a-InGaZnO (In:Ga:Zn = 5:1:3), O atom (bonded to 2 In, 1 Ga and 1 Zn; 2.43 Å from the defect) at an O vacancy holding one H (charge +1; as H on metal; the missing O was bonded to 1 Ga and 2 Zn; nearest metals Ga at 1.8 Å, Zn at 2.0 Å, Zn at 2.3 Å, Zn at 2.9 Å and Zn at 3.2 Å) by LAK on r2SCAN geometries (remark: such values missed their lab check; a learned potential made the glass) => ¹⁷O QCC (C_Q) -2.72 MHz
alpha-aluminum(III) oxide, silicon on the aluminum site adjacent to the hydrogen interstitial (Si_Al–H_i), charge +1, spin 1/2, about C1 symmetry, nucleus: Si with 6 O at 1.76 to 1.88 Å, part of the defect, 3.61 Å from the atom with the most spin by HSE06 (remark: this charge is never the stable one; the isotropic part lacks core polarization) => ²⁹Si isotropic hyperfine coupling constant -8.77 MHz, silicon-29 dipolar hyperfine coupling constant (A∥ − A_iso)/2 -0.72 MHz
cyclo[CH2CH2CH2CH2CH]* + * → cyclo[CH2CH2CH2CHCH]* + H* over Rh(111) by harmonic transition-state theory on r2SCAN+rVV10//rev-vdW-DF2 (remark: the same calculation in rev-vdW-DF2 missed its lab check on barriers; the saddle is mainly another motion than the bond's breaking; the slab's lower magnetic state isn't used) => log10 k_fwd (s⁻¹) at 200 °C 10.5, log10 k_fwd (s⁻¹) at 300 °C 10.9, log10 k_fwd (s⁻¹) at 400 °C 11.1, log10 of the reverse rate constant in s⁻¹ at 300 °C, per site at unit coverages 5.2
zinc-blende GaP (F-43m), Ge on P's site by HSE06 (remark: not checked against measurements) => lowest stable charge state -1 e
reaction N2H4* → 2 NH2* on Ir(111) precovered with 1.9 (MeCp) per nm², 1.61 nm² cell by r2SCAN+rVV10//rev-vdW-DF2 (remark: the same calculation in rev-vdW-DF2 missed its lab check on clean surfaces' barriers) => intrinsic activation energy of the surface step, from the adsorbed reactant 0.35 eV, reverse reaction barrier with respect to separately adsorbed products 1.52 eV
beta-carborundum, nitrogen interstitial (N_i), in the lowest form on its migration path by r2SCAN (remark: a rival form or path lies close; not checked against measurements) => relaxation volume in charge state 0 11.6 Å^3
bare W(110) surface, SiH3(NSi2H6) adsorbed on a full inhibitor layer of aniline (bound by aniline → C6H6N* + ½ H2; 2.0 per nm²), less one molecule per cell,, 1.48 nm² cell, gas at 10 Pa by transition-state theory on optB88-vdW//r2SCAN+rVV10 (remark: not checked against measurements; with estimated vibrations) => base-10 logarithm of the equilibrium fractional coverage of the intact adsorbate at 250 °C, without reactions 0.0
an isolated pair of neutral Te and Cs atoms, lowest electronic state found, head-on collision, by centre-of-mass energy by scalar-relativistic Hartree-Fock (remark: not checked against measurements) => r_min at 1 eV 2.546 Å, r_min at 3 eV 2.360 Å, r_min at 10 eV 2.048 Å, r_min at 30 eV 1.707 Å, r_min at 100 eV 1.343 Å, r_min at 300 eV 1.037 Å
wurtzite AlN (P63mc), N on Al's site, charge -3, spin 1/2, about C1 symmetry, nucleus: Al with 4 N at 1.81 to 1.90 Å, 2.89 Å from the atom with the most spin by PBEsol on HSE06 geometries (remark: the sign means little, as η is near 1) => ²⁷Al quadrupolar coupling constant 4.27 MHz
amorphous Si3N4 with 4.3 NH2 and 4.3 NH per nm², reaction NH2* + EtSH → SEt* + NH3 (EtSH = ethanethiol), 1.16 nm² cell by r2SCAN+rVV10 (remark: not checked against measurements; its edge-sharing tetrahedra may be unusually reactive; one patch of a glass that a learned potential made; the slab has a lower form) => ΔE_rxn (separated reactants → adsorbed products) -0.69 eV, E(separated products) − E(separated reactants) -0.17 eV, ΔE_des (gaseous product) 0.52 eV
bare, unpassivated (-111) surface of the monoclinic polymorph of ZrO2, C atom (bonded to 2 H, N and C, and to Zr of the surface) of intact adsorbed Hf(NEtMe)4, coverage 0.75 per nm² by r2SCAN ΔSCF on r2SCAN+rVV10 geometries (remark: its lab check passed, but had no case like this) => C 1s BE (vs. E_vac of the adsorbate-free surface, one-point calibration to experiment) 290.72 eV
monoclinic HfO2(001)/amorphous SiO2 stack, Hf atom (bonded to 6 O at 2.03 to 2.25 Å and 1 H at 2.04 Å; bonded to the added H; 1.0 Å into the monoclinic HfO2 from the interface) at an O vacancy with added 2 H (charge 0; 0.3 Å into the amorphous SiO2 from the interface) in a stack by r2SCAN ΔSCF on HSE06 geometries (remark: atoms' shifts narrowly missed their lab check; one small model of the interface; atoms move off their sites; the frozen core made Hf's shifts 21% too large in test molecules) => ΔE_B(Hf 4f) relative to the same atom in the defect-free system -0.35 eV
Ga2O3 (C2/m), β-gallia-type structure, axes b < c < a, β = 104°, in shear on (100) along [010], other stresses relaxed by r2SCAN => bond distance r_Ga–O (bond with the largest elongation, shear strain 14%) 2.154 Å
splitting of Si(CH3)2(OH)–OH (a cluster mimicking low-k organosilica) at the Si–O bond by HF and H3O⁺ acting together in water, 3 further explicit waters, etchant at 1 mol/L, its parts already together, direct path with no adduct by LC-ωPBE-D3(BJ)/SMD//B3LYP-D4 (remark: this method missed its lab check; the change with temperature is unreliable) => log10 of the per-bond transition state theory rate in s⁻¹ at 80 °C with 1 M preformed etchant complex 2.1
a-InGaZnO (In:Ga:Zn = 4:2:3), In atom (neighbours O at 2.07, 2.09, 2.13, 2.20 and 2.29 Å; H at 2.38 Å; nearest metal In at 2.92 Å; 2.38 Å from the defect) at interstitial H (charge 0; as H on metal; nearest metals Zn at 1.7 Å, In at 2.4 Å, Zn at 3.0 Å, In at 3.2 Å and Zn at 3.2 Å) by r2SCAN (remark: a learned potential made the glass; the structure isn't a minimum in HSE06; this method's Ga and In couplings were 30 to 70% too small in two measured radicals; the isotropic part lacks core polarization; this form is never the stable one in HSE06) => A_iso(¹¹⁵In) -110 MHz, principal value of A(¹¹⁵In) with the smallest magnitude -96.0 MHz, ¹¹⁵In HFCC (intermediate-magnitude principal component) -116 MHz, largest-magnitude principal value of the ¹¹⁵In hyperfine tensor -118 MHz
(Al, Ti)-codoped Pbcn HfO2 with 12.5% Al and 6.25% Ti on the cation sublattice and 3.12% compensating vacancies on the O sublattice, stress-free, one quasi-random Hf26Al4Ti2O62 cell by PBEsol (remark: not checked against measurements) => short lattice constant of the pseudocubic cell 4.859 Å, b_pc (a_pc ≤ b_pc ≤ c_pc) 5.130 Å, pseudocubic long-axis length 5.599 Å